Calculated properties

Compound; Case; Theory; Remark; Workfunction [eV]
GeGaSbTe4; sheet; WC; doubtful; 5.00
NbWS4; sheet; DFT (PBEsol); -; 5.96
HfSnSe4; sheet; DFT (PBEsol); -; 5.81
Ge2P2Te; sheet, +1.2% biaxial strain in its plane; PW91; -; 5.05
carbon (C); sheet, +2.4% biaxial strain in its plane; r2SCAN meta-GGA; doubtful; 4.48
ordered W0.5Mo0.5Te2; sheet, +2% biaxial strain in its plane; MS2; -; 4.66
Hf2Ti2S4TeSe3; sheet, -0.75% uniaxial strain along a shortest lattice vector; DFT-LDA; doubtful; 5.60
TiSn2Se6; sheet, -1.5% uniaxial strain along a shortest lattice vector; DFT (PBEsol); -; 5.73
HfVS4; sheet; HSEsol; doubtful: this k-mesh is coarse for a metal; 6.27
iron(II) bromide (FeBr2); sheet; DFT (PBE); -; 5.14
vanadium disulfide (VS2); sheet, -1.5% uniaxial strain in its plane, at right angles to a shortest lattice vector; RPBE; -; 5.79
Nb2Se2STe; sheet; DFT (PBEsol); doubtful; 5.32
VSnS4; sheet, -1% biaxial strain in its plane; r2SCAN meta-GGA; -; 6.17
CuI2; sheet; vdW-DF-C09; -; 5.41
HfZrVSe6; sheet; DFT (PBE); doubtful; 5.61
GeGa2Te4; sheet; DFT (PBE); -; 4.90